When monoclinic Ag3In4Sb (space group Pm, No. 6) is calculated with PW91, the density of states within about 0.4 eV of the Fermi level is 0.355 states/eV per atom. When the monoclinic Ga4Ni3(110) surface (space group C2/m, No. 12) (10.9 Å film) is calculated with PBE, the calculated band gap is 0.00 eV.